Calculations on Al(NMe2)3 adsorbed on α-cristobalite SiO2(101) with 4.9 single silanols per nm² (coverage 0.61 per nm², reacted: AlC6H19N3 (with H from the surface, on O)) with r2SCAN+rVV10 (remark: this method missed its lab check; counts from the monomer, though the vapour can be largely dimers; other products may be lower) yield an E_ads for reactive adsorption from the gas phase (negative if exothermic) of -3.23 eV. With r2SCAN+rVV10, we obtain for Me2AlCl adsorbed on the Si(100)-(2×1) surface with each dimer atom capped by one Cl (coverage 0.85 per nm², reacted: split into AlCH3Cl2 (with Cl from the surface, unbound) and CH3 (on Si), 1 Al-C bond opened) (remark: not checked against measurements; counts from the monomer, though the vapour can be largely dimers; other products may be lower) an E_ads for reactive adsorption from the gas phase (negative if exothermic) of -1.24 eV. Calculations on F₂ adsorbed on the clean Mo(110) surface (coverage 0.89 per nm², reacted: split into 2 × F (on Mo), 1 F-F bond opened) with r2SCAN+rVV10 in VASP (remark: this method missed its lab check) yield an E_ads for reactive adsorption from the gas phase (negative if exothermic) of -8.62 eV. With r2SCAN+rVV10, we obtain for GaEt3 adsorbed on bare Co(0001) (coverage 1.19 per nm², reacted: split into GaC4H10 (on Co) and C2H5 (on Co), 1 Ga-C bond opened) (remark: this method missed its lab check; other products may be lower) an E_ads for reactive adsorption from the gas phase (negative if exothermic) of -2.33 eV. With r2SCAN+rVV10, we obtain for SiHMe3 adsorbed on amorphous Si3N4 with 4.3 NH2 and 4.3 NH per nm² (coverage 0.86 per nm², reacted: split into SiC3H9 (on N) and H (on Si), 1 Si-H bond opened) (remark: not checked against measurements; one small patch, and a learned potential made the glass; the surface is metastable, as it has a lower form; other products may be lower) an E_ads for reactive adsorption from the gas phase (negative if exothermic) of -0.71 eV. With ωB97M-V//r2SCAN+rVV10, we obtain for SiMe3(OMe) adsorbed on bare α-Al2O3(0001) (coverage 0.73 per nm², reacted: split into SiC3H9O (on Al and O) and CH3 (on Al), 1 Si-C bond opened) (remark: not checked against measurements; other products may be lower) an E_ads for reactive adsorption from the gas phase (negative if exothermic) of -2.19 eV. With vdW-DF2, we obtain for AlCl₃ adsorbed on the clean Rh(111) surface (coverage 1.01 per nm², reacted: split into AlCl2 (on Rh) and Cl (on Rh), 1 Al-Cl bond opened) (remark: the same calculation in r2SCAN+rVV10 missed its lab check; counts from the monomer, though the vapour can be largely dimers; other products may be lower) an E_ads for reactive adsorption from the gas phase (negative if exothermic) of -1.31 eV. With RPBE-D3//r2SCAN+rVV10, we obtain for acetylacetone (enol) adsorbed on hydroxylated monoclinic HfO2(001), with 7.6 bridging OH per nm² (coverage 0.95 per nm², reacted: split into C5H7O2 (on Hf) and H (on O), 1 O-H bond opened) (remark: not checked against measurements; other products may be lower) an E_ads for reactive adsorption from the gas phase (negative if exothermic) of -1.02 eV. Calculations on SiMeCl3 adsorbed on bare TiN(100) (coverage 0.86 per nm², reacted: split into SiCH3Cl2 (on Ti) and Cl (on Ti), 1 Si-Cl bond opened) with r2SCAN+rVV10 (remark: this method missed its lab check; other products may be lower) yield an E_ads for reactive adsorption from the gas phase (negative if exothermic) of -2.44 eV. Calculations on O₃/H/Si₀.₅Ge₀.₅(100)-(2×1) with 1 ML H, i.e. one H per surface dimer atom (coverage 0.82 per nm², reacted: split into O (on Si) and O2 (on Ge and Si), 1 O-O bond opened) with RPBE-D3//r2SCAN+rVV10 (remark: not checked against measurements; one random arrangement of the alloy; other products may be lower) yield an E_ads for reactive adsorption from the gas phase (negative if exothermic) of -6.42 eV. With rev-vdW-DF2, we obtain for C2H5SH* on an otherwise adsorbate-free W(110) facet (coverage 0.88 per nm², reacted: split into C2H5S (on W) and H (on W), 1 S-H bond opened) (remark: the same calculation in r2SCAN+rVV10 missed its lab check; other products may be lower) an E_ads for reactive adsorption from the gas phase (negative if exothermic) of -3.32 eV. With r2SCAN+rVV10, we obtain for InMe3 adsorbed on bare rutile TiO2(110) (coverage 0.87 per nm², reacted: split into InC2H6 (on O) and CH3 (on O), 1 In-C bond opened) (remark: not checked against measurements; electrons probably enter the slab's conduction band, so it's sensitive to the cell and method; depends on the slab's thickness; other products may be lower) an E_ads for reactive adsorption from the gas phase (negative if exothermic) of -1.52 eV.